Calculated properties

r2SCAN+rVV10 run on TbNpPo4 (Imm2) finished: μ_net without 4f moments = 3.67 μB per formula unit, magnetization excluding 4f moments = 0.21 T, percentage spin polarisation at EF without 4f moments = 36
r2SCAN run on Nb2PdSn (Immm) finished: theoretical bandgap energy = 0.00 eV